Computed values

Calculations on substitutional Sb on Si site 4 of plane 2, with 4 Si nearest neighbors, in sample 2 of an amorphous Pt0.50Si0.50 contact to Si with r²SCAN yield a volume added by the dopant of 10.0 Å³, an energy left once the dopant is taken out of 0.00070 eV and a volume change left once the dopant is taken out, in size of 0.34 Å³. With r²SCAN, we obtain for Al_Si in the film at the a-Mo0.33Si0.67/Si interface (sample 3, site 1, neighbors: 2 Mo, 2 Si) a volume added by the dopant of -1.38 Å³, an energy left once the dopant is taken out of 0.040 eV and a volume change left once the dopant is taken out, in size of 1.4 Å³. Calculations on the Se_Si defect with 3 Ti and 2 Si in its coordination shell at site 5 in plane 1 of the Si/a-Ti0.50Si0.50 junction (wide sample 4) with r²SCAN yield a volume added by the dopant of 17.1 Å³, an energy left once the dopant is taken out of -0.00011 eV and a volume change left once the dopant is taken out, in size of 0.24 Å³. With r²SCAN, we obtain for Sn for Si in the film (site 1, with 3 Ti and 2 Si as neighbours) at a contact of amorphous Ti0.50Si0.50 on Si, sample 7 a volume added by the dopant of 5.74 Å³, an energy left once the dopant is taken out of 0.0014 eV and a volume change left once the dopant is taken out, in size of 0.38 Å³. Calculations on Sb in a void on the film side of the a-Ti0.50Si0.50/Si interface (sample 6, site 3, coordinated by 2 Ti and 8 Si) with r²SCAN yield a volume added by the dopant of 32.9 Å³, an energy left once the dopant is taken out of 0.00094 eV and a volume change left once the dopant is taken out, in size of 0.29 Å³. Calculations on S for Ge in plane 3 (site 3, with 1 Ti, 1 Ge and 2 Si as neighbours) at a contact of amorphous Ti0.62(Si,Ge)0.38 on Si0.5Ge0.5, sample 3 with r²SCAN yield a volume added by the dopant of -2.65 Å³, an energy left once the dopant is taken out of 0.00026 eV and a volume change left once the dopant is taken out, in size of 0.16 Å³. With r²SCAN, we obtain for As for Si in the film (site 9, with 7 Ti and 1 Si as neighbours) at a contact of amorphous Ti0.62Si0.38 on Si, sample 1 a volume added by the dopant of 1.13 Å³, an energy left once the dopant is taken out of 0.00033 eV and a volume change left once the dopant is taken out, in size of 0.16 Å³. With r²SCAN, we obtain for Se for Ge in the film (site 3, with 4 Ti and 3 Si as neighbours) at a contact of amorphous Ti0.50(Si,Ge)0.50 on Si0.5Ge0.5, wide sample 3 a volume added by the dopant of 8.07 Å³, an energy left once the dopant is taken out of 0.24 eV and a volume change left once the dopant is taken out, in size of 1.1 Å³. With r²SCAN, we obtain for B for Ge in the film (site 24, with 7 Ti as neighbours) at a contact of amorphous Ti0.50(Si,Ge)0.50 on Si0.5Ge0.5, wide sample 6 a volume added by the dopant of -11.8 Å³, an energy left once the dopant is taken out of 0.0017 eV and a volume change left once the dopant is taken out, in size of 1.9 Å³. With r²SCAN, we obtain for the P-for-Ge substitution at plane 4, site 3 (1 Ge + 3 Si coordination) in a-Ti0.50(Si,Ge)0.50-on-Si0.5Ge0.5 contact sample 6 a volume added by the dopant of -3.02 Å³, an energy left once the dopant is taken out of 0.0016 eV and a volume change left once the dopant is taken out, in size of 0.23 Å³. With r²SCAN, we obtain for P for Si in plane 2 (site 1, with 1 Ti and 4 Si as neighbours) at a contact of amorphous Ti0.50Si0.50 on Si, sample 7 a volume added by the dopant of -2.27 Å³, an energy left once the dopant is taken out of 0.00032 eV and a volume change left once the dopant is taken out, in size of 0.11 Å³. With r²SCAN, we obtain for the Sb-for-Ge substitution at plane 4, site 3 (2 Ge + 2 Si coordination) in a-Ti0.50(Si,Ge)0.50-on-Si0.5Ge0.5 contact sample 22 a volume added by the dopant of 7.24 Å³, an energy left once the dopant is taken out of 0.00076 eV and a volume change left once the dopant is taken out, in size of 0.18 Å³. Calculations on a-Ti0.62Si0.38/Si contact sample 2 with C at interstitial site 1 of the amorphous film (3-fold coordinated by titanium) with r²SCAN yield a volume added by the dopant of 7.61 Å³, an energy left once the dopant is taken out of 0.00041 eV and a volume change left once the dopant is taken out, in size of 0.079 Å³. With r²SCAN, we obtain for substitutional Al on Si site 1 of plane 2, with 4 Si nearest neighbors, in sample 2 of an amorphous Ti0.33Si0.67 contact to Si a volume added by the dopant of 2.25 Å³, an energy left once the dopant is taken out of 0.00026 eV and a volume change left once the dopant is taken out, in size of 0.59 Å³. Calculations on Ga for Ge in plane 2 (site 3, with 2 Ge and 2 Si as neighbours) at a contact of amorphous Ti0.33(Si,Ge)0.67 on Si0.5Ge0.5, sample 2 with r²SCAN yield a volume added by the dopant of -3.62 Å³, an energy left once the dopant is taken out of -0.0014 eV and a volume change left once the dopant is taken out, in size of 0.16 Å³. Calculations on substitutional B on Si site 1 of plane 2, with 4 Si nearest neighbors, in sample 3 of an amorphous Ni0.50Si0.50 contact to Si with r²SCAN yield a volume added by the dopant of -10.5 Å³, an energy left once the dopant is taken out of 0.00081 eV and a volume change left once the dopant is taken out, in size of 0.080 Å³. Calculations on As substituting for Si in the amorphous Ti0.50(Si,Ge)0.50 contact film on Si0.5Ge0.5 (site 22 with 7 Ti, 1 Ge and 1 Si neighbors, wide sample 4) with r²SCAN yield a volume added by the dopant of 2.57 Å³, an energy left once the dopant is taken out of 8e-05 eV and a volume change left once the dopant is taken out, in size of 0.18 Å³. Calculations on substitutional As on Si site 2 of plane 2, with 4 Si nearest neighbors, in sample 1 of an amorphous Mo0.33Si0.67 contact to Si with r²SCAN yield a volume added by the dopant of 2.87 Å³, an energy left once the dopant is taken out of 0.00074 eV and a volume change left once the dopant is taken out, in size of 0.20 Å³. With r²SCAN, we obtain for Al substituting for Si in the film (site 1, 2 Ge and 2 Si neighbors) of the amorphous Ti0.50(Si,Ge)0.50/Si0.5Ge0.5 contact (sample 11) a volume added by the dopant of 3.98 Å³, an energy left once the dopant is taken out of 0.00013 eV and a volume change left once the dopant is taken out, in size of 0.29 Å³. With r²SCAN, we obtain for substitutional Sn on Si site 1 of plane 5, with 4 Si nearest neighbors, in sample 2 of an amorphous Mo0.33Si0.67 contact to Si a volume added by the dopant of 7.29 Å³, an energy left once the dopant is taken out of 0.00045 eV and a volume change left once the dopant is taken out, in size of 0.015 Å³. With r²SCAN, we obtain for As for Si in plane 4 (site 1, with 4 Si as neighbours) at a contact of amorphous Pt0.50Si0.50 on Si, sample 1 a volume added by the dopant of 2.16 Å³, an energy left once the dopant is taken out of 0.0010 eV and a volume change left once the dopant is taken out, in size of 0.34 Å³. With r²SCAN, we obtain for In_Si at the a-Ti0.50Si0.50/Si contact (sample 7, plane 1, site 1, neighbours: 3 Ti, 3 Si) a volume added by the dopant of 9.55 Å³, an energy left once the dopant is taken out of 0.00036 eV and a volume change left once the dopant is taken out, in size of 0.044 Å³. Calculations on B_Si at the a-Ti0.50Si0.50/Si contact (sample 23, plane 1, site 1, neighbours: 1 Ti, 4 Si) with r²SCAN yield a volume added by the dopant of -8.07 Å³, an energy left once the dopant is taken out of 0.00038 eV and a volume change left once the dopant is taken out, in size of 0.027 Å³. With r²SCAN, we obtain for substitutional Ga on Si site 4 of plane 4, with 4 Si nearest neighbors, in sample 9 of an amorphous Ti0.50Si0.50 contact to Si a volume added by the dopant of 0.00712 Å³, an energy left once the dopant is taken out of 0.00095 eV and a volume change left once the dopant is taken out, in size of 0.14 Å³.